Relaxed structures from a DFT study of C on O's site next to Sr on Zr's site in ZrO2 (P21/c); at a 4-fold site of O

They can include metastable forms, forms that only their symmetry keeps from distorting, and reference structures, such as a clean host or a free molecule. Many lattices were held, and may come from another functional. Learned potentials proposed many of the starting structures, and made any amorphous part.

A supercell with the defect (1 C, 47 O, 1 Sr and 23 Zr atoms, charge -2), relaxed in r2SCAN:
72
Lattice="-6.0151 5.2249 5.2704 -6.0151 -5.2249 5.2704 3.43 0 10.5114" pbc="T T T"
O -3.586 0.854 3.438
Zr -1.862 -0.106 3.926
Zr -4.67 2.439 4.125
Zr -4.69 -2.85 4.205
O -3.023 -1.74 4.461
O -1.091 1.381 5.218
O -5.74 3.94 5.268
O -5.801 -1.273 5.375
O -0.76 -1.121 5.481
O -3.927 1.768 6.077
O -4.021 -3.412 6.159
Zr -2.209 -2.422 6.365
Zr -2.206 2.881 6.37
Zr -5.244 -5.033 6.795
Zr -5.063 0.184 6.801
Zr 0.026 0.259 6.824
O -3.319 -0.854 7.032
O -6.755 1.173 7.606
C -6.899 4.066 7.689
O -6.739 -3.747 7.846
O -1.552 1.382 7.802
O -1.043 -1.351 8.033
O -6.166 -1.336 8.012
O -4.354 0.686 8.698
O -4.488 -4.49 8.787
O -9.539 0.839 8.763
O 0.758 0.847 8.761
Zr -7.732 -0.179 9.001
Zr -2.641 -0.21 8.988
Zr 2.504 -0.224 8.969
Sr -5.609 2.578 9.278
Zr -5.537 -2.81 9.428
O -8.921 -1.754 9.69
O -3.727 -1.849 9.663
O -3.521 3.422 9.707
O -1.93 1.241 10.429
O -7.268 1.209 10.499
O -6.593 -1.246 10.628
O -1.442 -1.278 10.666
O -4.798 -3.436 11.392
O 0.349 1.778 11.356
O -4.799 1.784 11.512
Zr -3.041 -2.406 11.632
Zr -3.078 2.818 11.608
Zr -0.781 0.229 12.037
Zr -5.973 0.266 12.037
O -9.497 -0.877 12.35
O -4.214 -0.844 12.291
O 1.218 -0.728 12.272
O -4.228 4.421 12.291
O -2.372 1.321 12.984
O -2.421 -3.889 13.063
O -7.564 1.357 13.081
O -7.086 -1.317 13.241
O -1.929 3.872 13.22
O -1.884 -1.365 13.258
O -5.257 0.811 14.045
Zr -3.485 -0.243 14.211
Zr -8.654 -0.207 14.269
Zr -6.433 -2.793 14.699
Zr -6.453 2.391 14.671
O -4.644 -1.787 14.913
O -4.689 3.433 14.868
O -2.764 1.238 15.565
O -2.88 -3.983 15.689
O -8.03 1.253 15.698
O -7.352 -1.238 15.914
O -5.762 1.801 16.643
Zr -3.906 2.631 16.719
Zr -3.918 -2.366 16.904
Zr -6.851 0.206 17.334
O -5.114 -0.869 17.593

A supercell with the defect (1 C, 47 O, 1 Sr and 23 Zr atoms, charge -2), relaxed in HSE06:
72
Lattice="-6.0151 5.2249 5.2704 -6.0151 -5.2249 5.2704 3.43 0 10.5114" pbc="T T T"
O -3.56 0.89 3.404
Zr -1.87 -0.112 3.928
Zr -4.667 2.434 4.13
Zr -4.685 -2.859 4.202
O -3.042 -1.713 4.482
O -1.081 1.38 5.201
O -5.747 3.93 5.273
O -5.81 -1.282 5.385
O -0.777 -1.119 5.493
O -3.894 1.717 6.031
O -3.99 -3.463 6.104
Zr -2.211 -2.428 6.358
Zr -2.211 2.879 6.367
Zr -5.242 -5.028 6.796
Zr -5.056 0.181 6.802
Zr 0.032 0.26 6.826
O -3.357 -0.926 7.077
O -6.742 1.162 7.594
C -6.905 4.067 7.695
O -6.716 -3.743 7.827
O -1.534 1.376 7.788
O -6.179 -1.327 8.03
O -1.054 -1.347 8.046
O -4.306 0.74 8.64
O -4.444 -4.416 8.728
O -9.52 0.867 8.726
O 0.779 0.879 8.734
Zr -7.738 -0.184 9.003
Zr -2.641 -0.217 8.984
Zr 2.502 -0.232 8.972
Sr -5.614 2.57 9.281
Zr -5.536 -2.809 9.429
O -3.759 -1.793 9.714
O -8.942 -1.723 9.721
O -3.59 3.52 9.777
O -1.926 1.252 10.414
O -7.259 1.202 10.496
O -6.61 -1.253 10.644
O -1.451 -1.278 10.681
O 0.363 1.753 11.329
O -4.776 -3.478 11.358
O -4.763 1.729 11.479
Zr -3.046 -2.402 11.635
Zr -3.083 2.827 11.613
Zr -0.784 0.24 12.037
Zr -5.969 0.266 12.04
O -4.239 -0.886 12.336
O 1.21 -0.746 12.302
O -4.256 4.38 12.341
O -9.528 -0.93 12.388
O -2.361 1.318 12.98
O -2.409 -3.896 13.052
O -7.546 1.36 13.072
O -1.939 3.874 13.228
O -1.897 -1.362 13.268
O -7.108 -1.321 13.253
O -5.241 0.838 14.021
Zr -3.49 -0.247 14.216
Zr -8.655 -0.203 14.264
Zr -6.425 -2.796 14.702
Zr -6.446 2.391 14.676
O -4.662 -1.756 14.947
O -4.706 3.462 14.907
O -2.758 1.242 15.56
O -2.867 -3.984 15.68
O -8.017 1.261 15.686
O -7.366 -1.25 15.921
O -5.74 1.766 16.615
Zr -3.9 2.635 16.723
Zr -3.922 -2.361 16.905
Zr -6.847 0.205 17.33
O -5.131 -0.9 17.622

A supercell with the defect (1 C, 47 O, 1 Sr and 23 Zr atoms, charge -2), relaxed in PBEsol:
72
Lattice="-6.0151 5.2249 5.2704 -6.0151 -5.2249 5.2704 3.43 0 10.5114" pbc="T T T"
O -3.578 0.865 3.428
Zr -1.863 -0.106 3.93
Zr -4.672 2.433 4.123
Zr -4.689 -2.859 4.207
O -3.031 -1.729 4.472
O -1.086 1.382 5.216
O -5.742 3.936 5.271
O -5.803 -1.276 5.378
O -0.765 -1.119 5.485
O -4.008 -3.434 6.137
O -3.911 1.75 6.056
Zr -2.208 -2.418 6.363
Zr -2.206 2.887 6.368
Zr -5.243 -5.027 6.799
Zr -5.063 0.191 6.799
Zr 0.027 0.265 6.827
O -3.34 -0.884 7.053
O -6.754 1.169 7.599
C -6.912 4.065 7.686
O -6.734 -3.752 7.844
O -1.546 1.381 7.797
O -1.048 -1.35 8.035
O -6.168 -1.335 8.019
O -4.335 0.714 8.671
O -9.528 0.851 8.747
O 0.771 0.864 8.749
O -4.465 -4.459 8.76
Zr -7.731 -0.187 9.002
Zr -2.641 -0.216 8.987
Zr 2.507 -0.231 8.971
Sr -5.621 2.572 9.28
Zr -5.536 -2.816 9.431
O -3.743 -1.822 9.688
O -8.931 -1.741 9.701
O -3.553 3.455 9.732
O -1.927 1.243 10.425
O -7.267 1.207 10.497
O -6.598 -1.248 10.634
O -1.444 -1.28 10.67
O 0.36 1.768 11.346
O -4.783 -3.457 11.375
O -4.779 1.758 11.49
Zr -3.036 -2.397 11.635
Zr -3.075 2.826 11.61
Zr -0.778 0.233 12.039
Zr -5.975 0.272 12.038
O -4.228 -0.865 12.312
O 1.215 -0.736 12.292
O -4.243 4.4 12.313
O -9.511 -0.897 12.364
O -2.366 1.321 12.981
O -2.417 -3.891 13.061
O -7.558 1.357 13.077
O -7.093 -1.32 13.246
O -1.932 3.874 13.222
O -1.887 -1.366 13.262
O -5.245 0.828 14.03
Zr -3.484 -0.252 14.212
Zr -8.648 -0.213 14.268
Zr -6.433 -2.801 14.702
Zr -6.456 2.385 14.671
O -4.655 -1.771 14.932
O -4.703 3.45 14.885
O -2.759 1.237 15.562
O -2.877 -3.984 15.689
O -8.026 1.255 15.694
O -7.359 -1.243 15.916
O -5.75 1.784 16.627
Zr -3.9 2.63 16.71
Zr -3.914 -2.359 16.907
Zr -6.852 0.21 17.333
O -5.123 -0.882 17.606

A supercell with the defect (1 C, 47 O, 1 Sr and 23 Zr atoms, charge -2), relaxed in RPBE:
72
Lattice="-6.0151 5.2249 5.2704 -6.0151 -5.2249 5.2704 3.43 0 10.5114" pbc="T T T"
O -3.606 0.822 3.473
Zr -1.854 -0.108 3.925
Zr -4.67 2.441 4.126
Zr -4.688 -2.851 4.209
O -3.002 -1.769 4.438
O -1.103 1.379 5.229
O -5.732 3.945 5.265
O -5.793 -1.267 5.369
O -0.742 -1.124 5.472
O -3.956 1.814 6.121
O -4.041 -3.377 6.2
Zr -2.208 -2.418 6.367
Zr -2.205 2.887 6.376
Zr -5.247 -5.037 6.796
Zr -5.064 0.187 6.8
Zr 0.024 0.261 6.822
O -3.29 -0.799 6.993
O -6.765 1.183 7.613
C -6.897 4.074 7.676
O -1.564 1.387 7.81
O -6.757 -3.746 7.858
O -1.035 -1.355 8.023
O -6.155 -1.341 8.002
O -4.382 0.651 8.735
O -4.524 -4.547 8.831
O -9.553 0.813 8.791
O 0.742 0.822 8.783
Zr -7.727 -0.18 9.001
Zr -2.644 -0.209 8.989
Zr 2.506 -0.225 8.966
Sr -5.607 2.59 9.262
Zr -5.535 -2.815 9.427
O -3.704 -1.891 9.622
O -8.906 -1.777 9.668
O -3.482 3.362 9.658
O -1.938 1.231 10.438
O -7.273 1.214 10.498
O -6.58 -1.24 10.619
O -1.434 -1.275 10.659
O -4.815 -3.402 11.418
O 0.338 1.795 11.382
O -4.819 1.823 11.532
Zr -3.038 -2.405 11.631
Zr -3.077 2.818 11.602
Zr -0.784 0.227 12.044
Zr -5.974 0.274 12.031
O -9.476 -0.837 12.322
O -4.194 -0.812 12.256
O 1.22 -0.723 12.254
O -4.208 4.452 12.252
O -2.38 1.327 12.987
O -2.431 -3.883 13.069
O -7.578 1.355 13.085
O -7.068 -1.318 13.233
O -1.921 3.869 13.215
O -1.875 -1.37 13.255
O -5.267 0.792 14.063
Zr -3.487 -0.246 14.208
Zr -8.655 -0.214 14.272
Zr -6.439 -2.796 14.699
Zr -6.458 2.389 14.668
O -4.675 3.409 14.835
O -4.633 -1.812 14.886
O -2.769 1.232 15.567
O -2.89 -3.986 15.694
O -8.041 1.247 15.705
O -7.343 -1.231 15.909
O -5.777 1.826 16.665
Zr -3.908 2.628 16.714
Zr -3.915 -2.364 16.904
Zr -6.853 0.21 17.336
O -5.102 -0.848 17.568
